Computed values

amorphous InGaZnO4, Ga atom (bonded to 4 O; 3.86 Å from the defect) at an O vacancy holding two H (charge +2; as one H on metal and a hydroxyl; the missing O was bonded to 3 In and 1 Zn; nearest metals In at 1.8 Å, Zn at 2.0 Å, In at 2.4 Å, In at 2.6 Å and Ga at 3.5 Å) by r2SCAN (remark: not checked against measurements; a learned potential made the glass; includes a lasting rearrangement of the glass; without the cell's charged background, about 0.2 eV higher per unit of positive charge; with the core hole its sign may differ) → Ga 1s binding energy shift in the initial-state approximation, relative to the Ga mean in the pristine film -0.17 eV, initial-state Ga 1s core-level shift (CLS) from the same atom's binding energy in the pristine structure -0.07 eV
Cl-covered Si(001)-2×1 with rebonded SB steps, reaction SiH4(g) + Cl* → H* + SiH3Cl(g) (exchange with a surface group; the two bonds swap partners) at a surface Si atom that is rebonded to a step, 4.73 nm² cell by RPBE//r2SCAN+rVV10 (remark: not checked against measurements) → activation energy from the adsorbed state 1.84 eV, energy of the transition state above the separated reactants 2.08 eV, barrier for the back reaction of the adsorbed products 1.38 eV, overall kinetic barrier for reaction and desorption (largest cumulative climb between any state and a later one) 2.08 eV
amorphous SiO2 with 4.1 OH per nm², etch step (*O)3Si(OH) + HF(g) → (*O)3SiF + H2O(g) (HF replacing OH), at a site where one Si atom starts bonded to O at 1.59, O at 1.61, O at 1.64, O at 1.65 Å, 1.45 nm² cell by transition-state theory on ωB97M-V//r2SCAN+rVV10 with a CCSD(T) cluster correction (remark: r2SCAN+rVV10 missed its lab check on barriers; a lower path may exist; one patch of a glass that a learned potential made; one site of one small amorphous model; the surface is metastable, as it has a lower form) → log10 of the rate in s⁻¹ at which a free site reacts over the barrier with the gas at 1 Torr, 25 °C -14.8, log10 of the rate in s⁻¹ at which a free site reacts over the barrier with the gas at 1 Torr, 250 °C -7.5, log10 of the rate in s⁻¹ at which a free site reacts over the barrier with the gas at 1 Torr, 600 °C -3.5, log10 of the surface reaction rate constant in s⁻¹ at 25 °C, from the adsorbed state -13.9, log10 of the surface reaction rate constant in s⁻¹ at 250 °C, from the adsorbed state -2.5, log10 of the surface reaction rate constant in s⁻¹ at 600 °C, from the adsorbed state 3.6
amorphous In-Ga-Zn oxide (In:Ga:Zn = 2:1:1), In atom (bonded to 5 O and 1 H; to 6 O without the defect; 2.08 Å from the defect) at an O vacancy holding one H (charge +1; as H on metal; the missing O was bonded to 3 In and 1 Zn; nearest metals Zn at 1.9 Å, In at 2.2 Å, In at 2.4 Å, In at 2.6 Å and In at 3.5 Å) by LAK on r2SCAN geometries (remark: such values missed their lab check, which had only other elements; a learned potential made the glass) → ¹¹⁵In quadrupolar coupling constant C_Q -230 MHz
breakdown of SiClCH3 already adsorbed on molybdenum (110) into CH3* and SiCl* by rev-vdW-DF2 (remark: this method missed its lab check) → barrier height from the adsorbed reactant to the transition state 0.35 eV
clean TiN (100) facet, tricarbonyl(2,3-dimethylbutadiene)ruthenium adsorbed on a full inhibitor layer of ethanol (bound by EtOH → C2H5O* + ½ H2; 6.7 per nm²), less one molecule per cell,, 1.78 nm² cell, gas at 10 Pa by transition-state theory on optB88-vdW//r2SCAN+rVV10 (remark: not checked against measurements; its electronic state is in doubt; with estimated vibrations) → lg θ$_{eq}$ for molecular adsorption at 250 °C, with no reactions considered -7.9
GaAs (F-43m), interstitial Cu at the intrinsic stacking fault on (111), charge +1 by HSE06 on r2SCAN geometries (VASP) (remark: not checked against measurements; uncertain by about 0.005 eV from the potential step across the fault) → minimum segregation energy over sites in the planar fault, for the side of the polar fault on which the defect has the lower energy, negative if bound to the fault 0.007 eV
tetragonal perovskite barium titanium oxide, tantalum-on-titanium substitution by DD-RSH-CAM (remark: the perfect host is probably unstable at 0 K; a further charge may be stable; this method missed its lab check) → maximum stable charge state 1 e, lowest stable charge state q 0.00 e
amorphous In-Zn oxide (In:Zn = 5:1), Zn atom (bonded to 4 O at 1.93 to 2.07 Å), defect-free, quenched sample 2 by LAK on r2SCAN geometries (remark: such values missed their lab check; a learned potential made the glass; the sign means little, as η is near 1) → ⁶⁷Zn quadrupolar coupling constant C_Q 19.3 MHz
amorphous In-Ga-Zn oxide (In:Ga:Zn = 1:1:4), O atom (neighbours Ga at 1.82 Å (which has 4 O), Zn at 1.95 Å (4 O), In at 2.16 Å (5 O)), defect-free, quenched sample 3, 1 eV broadening, energy scale calibrated to ZnO's measured peak by r2SCAN with half a core hole (remark: such values missed their lab check; a learned potential made the glass) → E$_{onset}$ (O K-edge, σ = 0.25 Mb) 531.84 eV, absorption-weighted mean photon energy ⟨E⟩ at the O K edge from 528 to 548 eV 538.78 eV, 1st peak energy in O K-XANES (of 3 peaks) 536.2 eV, energy of the 2nd of 3 maxima in the oxygen K-edge X-ray absorption spectrum 542.4 eV, energy of the 3rd of 3 peaks in the O K-edge XAS spectrum 545.5 eV
the reaction Al(CH3)Cl* → AlCl* + CH3* on Ru(0001) by harmonic transition-state theory on rev-vdW-DF2 (remark: this method missed its lab check on barriers; no saddle was found on the path) → log10(k$_{1}$/s⁻¹), forward step, T = 200 °C 10.3, log10(k$_{1}$/s⁻¹), forward step, T = 300 °C 10.8, log10(k$_{1}$/s⁻¹), forward step, T = 400 °C 11.2, log10 k$_{b}$ (s⁻¹ per site, unit coverages) at 300 °C 8.3
reaction Mo((CH3)3CN)* → Mo(CH3C(CH2)(CH3)N)* + H* on Si-terminated Mo3Si(110) by harmonic transition-state theory on r2SCAN+rVV10//rev-vdW-DF2 (remark: the same calculation in rev-vdW-DF2 missed its lab check on barriers; the barrier may be too low, as DFT didn't follow the whole path) → log10(k$_{1}$/s⁻¹), forward step, T = 200 °C 4.4, log10(k$_{1}$/s⁻¹), forward step, T = 300 °C 5.9, log10(k$_{1}$/s⁻¹), forward step, T = 400 °C 6.9, log10 k$_{b}$ (s⁻¹ per site, unit coverages) at 300 °C 10.8
[Au(C$_{3}$H$_{4}$N$_{2}$)(H$_{2}$O)$_{3}$]³⁺ complex in water, square planar, singlet, ligand bound by 1 ring N, protonated at ring N; ligand, in any protonation state: imidazole by ωB97M-V/SMD//B3LYP-D4 with 12 explicit outer waters → total charge on the outer waters from IAO population analysis 0.87 e
GeSi$_{3}$ (P-4m2), manganese-on-silicon substitution, an ordered alloy, on the 2g site with 2 Si + 2 Ge neighbours at a mean 2.38 Å by r2SCAN with HSE06 band edges (remark: such peaks were too low in GaN; this method missed its lab check on levels) → emission peak energy for radiative hole capture in charge state -1 0.52 eV
gaseous SnH2(iPr)⁺, singlet, cation of: dihydrido(isopropyl)tin by ωB97X-D3(BJ) → distance between the central Sn atom and a coordinating H atom 1.694 angstrom, distance between the central Sn atom and a coordinating C atom 2.118 angstrom, min ∠C-Sn-H 121 degrees, maximum C-Sn-H angle 124 degrees, H-Sn-H bond angle 115 degrees
Ir (Fm-3m), interstitial F at the intrinsic stacking fault on (111) by r2SCAN → net atomic charge of F from Bader analysis, lowest-energy site in the fault -0.66 e, nearest-neighbour distance of F at the lowest-energy site in the fault 2.015 angstrom, Bader charge of F far from the fault -0.66 e, nearest-neighbor distance of F far from the fault 2.008 angstrom, relaxation volume at a bulk-like site far from the fault plane 14.3 Å3